Computed values

r2SCAN predicts that Sc3Au2Ga4 (C2/m) has a minimum interatomic distance of 2.497 angstrom.
r2SCAN gives OsSbTe (P2₁/c) a minimum interatomic distance of 2.607 angstrom.
r2SCAN predicts that RuNi₄Al₅ (C2/m) has a minimum interatomic distance of 2.455 angstrom.
r2SCAN gives PtNi₂ (C2/m) a minimum interatomic distance of 2.528 angstrom.
r2SCAN predicts that Ba2InTe4 (P21/m) has a minimum interatomic distance of 2.742 angstrom.
HSE06 predicts that Ga2PAs (P21/m) has a minimum interatomic distance of 2.321 angstrom.
PBEsol gives Zr₂CoS₄ (Cm) a minimum interatomic distance of 2.123 angstrom.
r2SCAN gives CaNi₂In₂ (C2/m) a minimum interatomic distance of 2.386 angstrom.
PBEsol predicts that Pd₂Au₆Al (C2/m) has a minimum interatomic distance of 2.509 angstrom.
HSE06 gives YBiO₄ (C2/c) a minimum interatomic distance of 2.006 angstrom.
r2SCAN predicts that Zn₂SnAs₃ (Cc) has a minimum interatomic distance of 2.440 angstrom.
r2SCAN gives Ti₄AlSb (C2/m) a minimum interatomic distance of 2.780 angstrom.
r2SCAN gives InCu3Au4Sn4 (C2/m) a minimum interatomic distance of 2.652 angstrom.
r2SCAN gives W₂Mo₂Co (Cm) a minimum interatomic distance of 2.652 angstrom.
PBEsol gives YScFe2CGe2 (Cm) a minimum interatomic distance of 1.750 angstrom.
PBEsol gives Ta₂Co₃Cu₃ (Cm) a minimum interatomic distance of 2.481 angstrom.